According to r2SCAN, WNi<sub>2</sub>Si<sub>3</sub> (space group Pmc2<sub>1</sub>) has an average Bader volume of W of 15.4 Å³, an average Bader volume of Ni of 12.2 Å³ and an average Bader volume of Si of 12.3 Å³.
At the r2SCAN level, Mg4SnGe (space group R-3m) shows a V<sub>zz</sub> at the Sn nucleus of 3.58 ×10²¹ V/m², a η of the EFG at Sn of 0.00, a V<sub>zz</sub> at the Ge nucleus of -2.54 ×10²¹ V/m², a η of the EFG at Ge of 0.00, a size of the Ge NMR quadrupolar coupling C<sub>Q</sub> of 12.0 MHz and a highest-frequency Ge NQR line of 2.01 MHz.
According to HSE06, TiSnF6 (space group C2/c) has a calculated smallest direct band-gap energy E<sub>g</sub>,dir of 4.14 eV, a calculated E<sub>g</sub> (with SOC) of 4.08 eV and a calculated SOC-corrected minimum direct gap of 4.13 eV.
According to r2SCAN, Ca<sub>3</sub>Ag(CO<sub>3</sub>)<sub>4</sub> (space group C2) has a formation energy from the elements of -2.01 eV atom⁻¹.
At the r2SCAN level, Pd4Pt5Zn2 (space group C2/m) shows a bulk modulus B of 212 GPa.
At the r2SCAN level, Ba4MgGe2N6 (space group Fddd) shows a nearest-neighbour bond length d(Ge–N) of 1.84 Å, a nearest-neighbour bond length d(Mg–N) of 2.20 Å and a nearest-neighbour bond length d(Ba–N) of 2.61 Å.
At the r²SCAN+rVV10 level, CaAgSn<sub>2</sub>Te<sub>4</sub> (space group P2/m) shows an absorption cross section per unit volume of a small sphere in water from 400 to 700 nm of 7.1 μm²/μm³ and an absorption cross section per unit volume of a small sphere in water from 700 to 1350 nm of 4.2 μm²/μm³.
At the r2SCAN level, YMg<sub>11</sub>Ni (space group C2/m) shows an absorption cross section per unit volume of a small sphere in water from 400 to 700 nm of 12 μm²/μm³ and an absorption cross section per unit volume of a small sphere in water from 700 to 1350 nm of 3.7 μm²/μm³.
According to r2SCAN, Sc<sub>3</sub>Rh<sub>4</sub>Zn (space group R-3m) has an atomic volume of 15.6 Å^3/atom.
According to r²SCAN+U, NiSO<sub>4</sub> (space group Cmcm) has an average Bader charge of Ni of 1.46 e, an average Bader charge of S of 4.10 e and an average Bader charge of O of -1.39 e.
According to r²SCAN + spin-orbit coupling, CuInW<sub>2</sub>O<sub>8</sub> (space group C2/c) has a SOC-induced valence-band spin splitting of 0.00 meV, a k-linear spin-splitting coefficient of the valence band of 0.00 eV Å, a CB spin splitting of 0.00 meV and a conduction-band spin-splitting constant α of 0.00 eV Å.
At the r2SCAN level, BaGa<sub>2</sub>Ge<sub>2</sub> (space group Cmcm) shows a worst-axis resistivity scaling figure of merit ρ<sub>0</sub> × λ of 101 ×10⁻¹⁶ Ω m².